## first transition state in the aqueous oxidation of the Si-H bond of Si(OSiH3)(SiH3)2-H (a cluster model of silicon's native oxide) by H2O2 with NH3, 3 further explicit waters, etchant at 1 mol/L, its parts already together, multistep oxidation; at this point: Si-O forms and H transfer
ωB97M-V/SMD//B3LYP-D4 results
Si-H Wiberg bond order (bond to the leaving group): 0.92
intrinsic atomic orbital charge on the central Si: 0.67 e
intrinsic atomic orbital charge on the leaving H: -0.14 e
Si-O Wiberg bond order (forming bond): 0.11